DFT results

- trigonal ordered Cd0.5Zn0.5Se (P3m1): SevenNet-l3i5+D3(BJ) (machine-learned potential) enthalpy of formation -0.58 eV/atom
- trigonal Al2Cr2Li2O7 (P-31c): PBE+U enthalpy of formation -2.31 eV/atom
- monoclinic Nb5ZrN6 (C2/m): DFT-PBE enthalpy of formation -1.14 eV/atom
- hexagonal PbNaSi (P63/mmc): DFT-PBEsol enthalpy of formation 0.14 eV/atom
- monoclinic Sn4SeSTe2 (P2/m): DFT-r2SCAN (remark: doubtful: it includes the strain energy of another functional's geometry) enthalpy of formation -0.31 eV/atom
- orthorhombic NbCrO2S2 (Cmmm): DFT-PBE enthalpy of formation -1.42 eV/atom
- cubic Cd3SrO4 (Pm-3m): DFT-PBE enthalpy of formation -1.41 eV/atom
- tetragonal ZrSiSe (P4/nmm): r²SCAN+rVV10 (remark: doubtful: it includes the strain energy of another functional's geometry) enthalpy of formation -1.24 eV/atom
- TiSnPt2S8 (C2/m): DFT-PBEsol (remark: doubtful: it includes the strain energy of another functional's geometry) enthalpy of formation -0.64 eV/atom
- orthorhombic SnZrSr2O6 (Amm2): SevenNet-l3i5+D3(BJ) (machine-learned potential) enthalpy of formation -2.80 eV/atom
- WTa3S3Se5 (Pm): PBE+D3(BJ) enthalpy of formation -0.88 eV/atom
- monoclinic Ta2WGe2Si4 (C2): DFT-r2SCAN (remark: doubtful: it includes the strain energy of another functional's geometry) enthalpy of formation -0.24 eV/atom